{"formula": "Cd6S5Se", "sg": "P3m1", "xc": "Stillinger-Weber (force field)", "G_VRH [GPa]": 39.60, "aggregate Young's modulus Y (VRH) [GPa]": 97.31, "elastic stiffness c11 [GPa]": 114.6, "elastic stiffness c12 [GPa]": 34.52, "elastic stiffness c13 [GPa]": 30.10, "elastic stiffness c33 [GPa]": 119.1}
{"formula": "zinc indium gallium oxide (Zn4InGaO7)", "sg": "P63/mmc", "case": "biaxially strained by +1.2% in the (0001) plane", "xc": "r2SCAN+D3(BJ)", "average ε∞": 4.180, "zero-frequency electronic refractive index (directional average)": 2.044}
{"formula": "ordered VS0.5Te1.5", "sg": "P-3m1", "xc": "optPBE-vdW", "cell volume per atom [Å³/atom]": 24.7}
{"formula": "ZrSiN2O", "sg": "Cc", "xc": "r²SCAN", "G_VRH [GPa]": 50.46, "aggregate Young's modulus Y (VRH) [GPa]": 134.1, "Hill-averaged Poisson ratio": 0.329, "longitudinal wave velocity of the polycrystalline aggregate [km s⁻¹]": 7.494, "polycrystalline transverse sound velocity [km s⁻¹]": 3.783}
{"formula": "lanthanum zinc silicide (LaZnSi)", "sg": "I41md", "xc": "HSE06", "remark": "doubtful: it includes the strain energy of another functional's geometry", "ΔHf [eV atom⁻¹]": -0.71}
{"formula": "ordered Mg0.25Cd0.25Hg0.5Se", "sg": "I-42m", "xc": "PET-OMAD-S+D3(BJ) (machine-learned potential)", "minimum optical phonon frequency ω_min at the Γ point (imaginary modes negative) [1/cm]": 14.09}
{"formula": "ordered Sc0.25In0.25Ga0.5N", "sg": "C2/m", "xc": "vdW-DF-cx", "remark": "doubtful: it includes the strain energy of another functional's geometry", "ΔHf [eV atom⁻¹]": -0.76}
{"formula": "Mg6CuAl", "sg": "Amm2", "xc": "r2SCAN+rVV10", "cell volume per atom [Å³/atom]": 19.4}